First-principles data

crystal, system, theory, remark, result
zero-bias (short-circuit) capacitor with Ru(0001) contacts on both faces of a P42/nmc ZrO2(100) layer, "8 cation planes thick, clamped to the polar phase's lattice, pseudocubic indices, fourfold axis in the plane along the polar phase's long axis, hcp Ru strained to fit the film, abrupt single-domain model", r2SCAN+rVV10, not checked against measurements; the electrode is strained by up to 5.5%; the film's middle turned polar, energy relative to the same capacitor with a polar film 41 meV per formula unit
amorphous In-Ga-Zn oxide (In:Ga:Zn = 1:3:2), "Zn atom (bonded to 4 O; 2.79 Å from the defect) at interstitial H (charge -1; as H on metal; nearest metals Ga at 1.8 Å, Zn at 1.8 Å, Zn at 2.8 Å, In at 2.9 Å and Ga at 3.1 Å)", r²SCAN, such values missed their lab check; a learned potential made the glass; usually not the lowest form at this charge, quadrupole coupling C_Q of ⁶⁷Zn -16.4 MHz; field-gradient asymmetry η 0.41